DFT results

| formula | space group | case | theory | remark | result |
|---|---|---|---|---|---|
| La4NiAl3 | Pmm2 | on the lattice of La4NiGa3 | PBEsol | - | lowest zone-center optical phonon frequency (negative if imaginary) -28.75 cm⁻¹ |
| Cu₃Ni₂Pt | P6̄m2, No. 187 | - | PBEsol | - | lowest zone-center optical phonon frequency (negative if imaginary) 46.57 cm⁻¹ |
| B19 PtTi | Pmma, No. 51 | - | HSE12s+SOC | without LO-TO splitting | highest-frequency Γ mode without LO–TO splitting 268 cm⁻¹ |
| Rh₂Zn | Fd3̄m, No. 227 | on the lattice of MgRh2 | LDA | - | maximum local spin moment 0.000 Bohr magnetons |